Simulation summary

r2SCAN+U gives the (110) surface of Na4CoO4 (space group P-1) (ending in Na over O, from the bulk band edges) a valence band maximum below the vacuum level of 4.21 eV.
HSE06 predicts that the (110) surface of MgNi2O4 (space group I41/a) (ending in O over Ni2O2, from the bulk band edges) has a valence band maximum below the vacuum level of 7.40 eV.
r²SCAN predicts that the (311) surface of Lu2ZnO4 (space group C2/m) (ending in 2 Lu over ZnO4, from the bulk band edges) has a valence band maximum below the vacuum level of 5.30 eV.
HSE06 predicts that a Sn6SiO8(1 0 0) slab (space group No. 216) (terminated by 2 O over 4 Sn, from the bulk band edges) has a valence band maximum below the vacuum level of 6.18 eV.
r²SCAN gives the (001) surface of CdSiP2 (space group I-42d) (ending in half a plane of P over CdSi, from the bulk band edges) a valence band maximum below the vacuum level of 5.86 eV.
r²SCAN predicts that an Ag5SiO4(1 0 0) slab (space group No. 58) (terminated by 2 Ag over Ag2O, from the bulk band edges) has a valence band maximum below the vacuum level of 5.39 eV.
r²SCAN predicts that a Ca2AlSbO6(0 0 1) slab (space group No. 14) (terminated by 2 O over AlSb, from the bulk band edges) has a valence band maximum below the vacuum level of 6.72 eV.
HSE06 gives an Ag2GaAlS4(1 0 1) slab (space group No. 82) (terminated by S over Al, from the bulk band edges) a valence band maximum below the vacuum level of 6.80 eV.
r²SCAN gives an IrGa3(0 0 1) slab (space group No. 136) (terminated by Ga over a half layer of Ga and IrGa, from the bulk band edges) a valence band maximum below the vacuum level of 4.27 eV.
HSE06 gives a KAsOF4(1 0 0) slab (space group No. 14) (terminated by K over F, from the bulk band edges) a valence band maximum below the vacuum level of 8.83 eV.
HSE06 gives a Cu4SnP10(01-12) slab (space group No. 160) (terminated by a half layer of CuP2 over Cu2P2, from the bulk band edges) a valence band maximum below the vacuum level of 5.82 eV.
r²SCAN predicts that a BaRu2O6(10-11) slab (space group No. 162) (terminated by 2 O over Ru, from the bulk band edges) has a valence band maximum below the vacuum level of 5.71 eV.
HSE06 predicts that a BaZn2O3(0 1 0) slab (space group No. 71) (terminated by BaZn2O3 over BaZn2O3, from the bulk band edges) has a valence band maximum below the vacuum level of 5.14 eV.
r²SCAN predicts that the (100) surface of Ca2Ti3O8 (space group C2/m) (ending in Ca over 4 O, from the bulk band edges) has a valence band maximum below the vacuum level of 3.81 eV.
r²SCAN gives the (011) surface of La3SbN2 (space group Pmmn) (ending in Sb over 2 La, from the bulk band edges) a valence band maximum below the vacuum level of 2.50 eV.
r²SCAN predicts that a Ca3SeS2(10-11) slab (space group No. 164) (terminated by a half layer of Se over Ca, from the bulk band edges) has a valence band maximum below the vacuum level of 5.38 eV.
r2SCAN+rVV10 gives a C8H12CoN2O4S(1 0 0) slab (space group No. 26) (terminated by O over CoSO2, from the bulk band edges) a valence band maximum below the vacuum level of 6.80 eV.
r²SCAN predicts that a chalcopyrite copper iron disulfide(1 1 0) slab (terminated by CuFeS2 over CuFeS2, from the bulk band edges) has a valence band maximum below the vacuum level of 6.05 eV.
r2SCAN+rVV10 predicts that a TaS4(1 1 -1) slab (space group No. 15) (terminated by 3 S over S, from the bulk band edges) has a valence band maximum below the vacuum level of 4.53 eV.
HSE06 predicts that an Ag2PdF6(1 1 0) slab (space group No. 136) (terminated by F over 2 F, from the bulk band edges) has a valence band maximum below the vacuum level of 8.25 eV.
r2SCAN+rVV10 predicts that a BaCaMgSbAs(0 1 0) slab (space group No. 36) (terminated by Ba over Sb, from the bulk band edges) has a valence band maximum below the vacuum level of 3.07 eV.
r2SCAN+rVV10 gives a zirconium chloride(1 1 0) slab (space group No. 13) (terminated by Cl over Cl, from the bulk band edges) a valence band maximum below the vacuum level of 8.31 eV.
HSE06 predicts that the (1 0 0) facet of pyroxmangite (manganese(II) metasilicate) (terminated by O (out of MnO3) over Mn (out of MnO), O (out of MnO), MnO2 (out of MnO3) and Si, from the bulk band edges) has a valence band maximum below the vacuum level of 6.80 eV.
r²SCAN gives the (001) surface of ZnRhF5 (space group C2/c) (ending in half a plane of Rh over F, from the bulk band edges) a valence band maximum below the vacuum level of 7.64 eV.